Computed values

Measurements on Cu2ZnSiS4 (wurtz-stannite, Pmn21) find a band gap of 2.97 eV (300 K, indirect). With PBEsol, we obtain for kesterite Cu2ZnSiS4 in No. 82 a calculated band gap of 1.6 eV. Calculations on CdWSe4 in No. 13 with r2SCAN yield an electronic DOS in a window of about ±0.4 eV centered on the Fermi energy of 0.253 states/eV per atom. Calculations on BaCu2TiS4 in I222 (at 3 GPa) with GW (G₀W₀@HSE06) yield a calculated band gap of 1.6 eV. Calculations on Ti3VCrN5 in No. 160 ((0001) in-plane biaxial strain of +2%) with MGGAC yield an electronic DOS in a window of about ±0.2 eV centered on the Fermi energy of 0.447 states/eV per atom, a near-E_F spin polarization of 9.55 % and a highest spin magnetic moment among all atomic sites of 2.480 μ_B. When CdSnO3 (ilmenite, R-3) at ambient pressure is measured, the band gap is 3.07 eV. With MS2, we obtain for CdSnO3 in R-3 (at 10 GPa) a calculated E_g^dir of 1.767 eV. With LDA, we obtain for B2PAs in No. 156 ((0001) in-plane biaxial strain of +2.4%) a calculated E_g^dir of 1.983 eV. With r2SCAN, we obtain for Li2CaPbCl6 in No. 146 (ε = +3% along [0001], all other strain components zero) a ΔE vs. the undeformed cell of 1.706 meV per atom and a σ (uniaxial, tension positive) of 0.889 GPa. With rMS-RPBEl, we obtain for C4H6O2 in No. 14 (pressure: 3 GPa) an orientationally averaged effective hole mass (harmonic average) of 3.704 m_e. Calculations on BaPbRu2O6 in No. 156 with r2SCAN yield an electronic DOS in a window of about ±0.2 eV centered on the Fermi energy of 0.688 states/eV per atom. Calculations on LiNaPb2Cl6 in R3 (R3 order with 38% unlike pairs) with r2SCAN yield a configurational energy relative to the ordered R3 structure containing 100% unlike pairs of 19.63 meV per atom. Calculations on PtInPb in No. 129 (lattice parameters set to PtAlIn values) with HSE06 yield an electronic DOS in a window of about ±0.2 eV centered on the Fermi energy of 0.254 states/eV per atom. Calculations on Ti5Pb in Cmmm (+0.5% biaxial strain in the (001) plane) with EAM (force field) (remark: doubtful: it relaxed to a cell whose proportions differ from the given one's by over 8%) yield a cell volume per atom of 21 A^3/atom.